First-principles data

Task: estimate the HSE06 result for CaLa2TiO6 (C2/m).
Answer: mean distance from the Ca site to its 6 nearest neighbours 2.286 Å

Q: What does PBEsol give for Al2Ga2InAs5 (I-4m2) (-1.5% [110] uniaxial strain)?
A: The volume is 24 Å³/atom.

Task: estimate the HSE06 result for Nb4V (C2/m) (remark: doubtful: it relaxed to a cell whose proportions differ from the given one's by over 8%).
Answer: calculated band gap 0.0 eV

Task: estimate the PBEsol result for Sn2RuNiLa (I-4m2).
Answer: lowest optical phonon at the zone centre (negative if imaginary) 81.03 cm⁻¹, resistivity from phonons at 300 K (in the basal plane) 56.50 μΩ cm, resistivity from phonons at 300 K (along c) 29.38 μΩ cm, electron-phonon coupling constant λ 0.430 and electrons' mean free path at 300 K 4.280 nm

Q: What does HISS give for HgMgSi2As3P (P1)?
A: The calculated smallest direct gap is 2.171 eV and the hole mass (harmonic mean over directions) is 0.291 m_e.

Task: estimate the HSE06 result for InCo3Mg2 (Cmmm).
Answer: density of states within about 0.2 eV of the Fermi level 0.262 states/eV per atom, spin polarisation near the Fermi level -23.59 % and largest spin moment on one atom 1.971 μB

Task: estimate the r2SCAN0 result for AlIn3As2Sb2 (Pmm2) (uniaxial strain ∥ [010]: +3%, transverse dimensions constant).
Answer: calculated smallest direct gap 1.151 eV

Task: estimate the PBEsol result for InNi2Pt3 (P4/mmm).
Answer: density 15.92 g/cm³, mean distance to the nearest neighbour 2.621 Å, lattice constant a 2.879 Å, lattice constant c 10.29 Å and mean distance from the In site to its 12 nearest neighbours 2.843 Å

Q: What does PBEsol give for AgCoBa2C (P4/mmm)?
A: The density of states within about 0.4 eV of the Fermi level is 0.689 states/eV per atom and the highest zone-centre vibration of the computed cell is 780.1 cm⁻¹.

Q: What does vdW-DF3-opt1 give for L12 TiAl3 (Pm-3m) (remark: without LO-TO splitting)?
A: The top optical phonon is 348 cm-1.

Q: What does PBEsol+DMFT give for B19 TiPt (Pmma)?
A: The largest lasting moment of a d shell in the paramagnet is 0.221 μB, the largest instantaneous moment of a d shell is 1.615 μB and the mass enhancement of the quasiparticles is 1.204.

Task: estimate the PBEsol+D3(BJ) result for AgIn2AsS2 (I-4m2) (remark: doubtful: it includes the strain energy of another functional's geometry).
Answer: energy of formation -0.3 eV/atom

Task: estimate the r2SCAN result for ScHfAl4 (F-43m).
Answer: lattice constant a 7.484 Å, density 5.250 g/cm³ and mean distance to the nearest neighbour 2.796 Å

Task: estimate the rev-vdW-DF2 result for TiZrGeSi3 (C2).
Answer: density of states within about 0.4 eV of the Fermi level 0.371 states/eV per atom

Task: estimate the r2SCAN result for Ti4Rh3Au5 (C2/m).
Answer: energy of formation -0.5 eV/atom

Task: estimate the MACE-MPA-0 (machine-learned potential) result for Ag2SbTe (P-6m2).
Answer: energy of formation 0.0 eV/atom

Task: estimate the r2SCAN+D3(BJ) result for dehydroxylated pyrophyllite (Al2Si4O11) (P-1) (+0.75% biaxial strain in the (001) plane).
Answer: energy relative to the unstrained cell 1.318 meV/atom and mean in-plane stress, positive in tension 2.240 GPa

Task: estimate the TM result for rock-salt LaO (Fm-3m).
Answer: density of states within about 0.2 eV of the Fermi level 0.494 states/eV per atom and mean Fermi velocity 7.180 10⁵ m/s

Q: What does r2SCAN give for Cd2SeTe (R3m) (+2% [0001] uniaxial strain)?
A: The mean transverse strain is -0.589 %.

Task: estimate the r2SCAN result for Al3InN3As (R3m) (+1.5% (0001) biaxial strain, out-of-plane dimension fixed) (remark: doubtful: the k-mesh, or the interpolation on it, may be too coarse; without LO-TO splitting).
Answer: top optical phonon 710 cm-1

Q: What does vdW-DF2 give for PdB2O4 (C2/c) (fixed ZnB2O4 cell)?
A: The calculated band gap is 0.0 eV.

Q: What does PBEsol give for LaCo2GeP (I4mm)?
A: The lowest optical phonon at the zone centre (negative if imaginary) is 139.8 cm⁻¹.

Task: estimate the AK13 result for HfBa6O8 (Fm-3m) (P = 1 GPa).
Answer: calculated band gap 4.1 eV

Task: estimate the HSE06 result for LaPt2Al (R-3m) (remark: doubtful: it includes the strain energy of another functional's geometry).
Answer: energy of formation -1.3 eV/atom